Simulation summary

| compound | space group | theory | Bader volume averaged over Fr sites [Å³] | Bader volume averaged over Hg sites [Å³] | Bader volume averaged over Cl sites [Å³] | Bader volume averaged over F sites [Å³] |
|---|---|---|---|---|---|---|
| Fr$_3$Hg$_2$Cl$_2$F$_5$ | No. 139 | r²SCAN+rVV10 | 36.8 | 18.1 | 32.2 | 14.7 |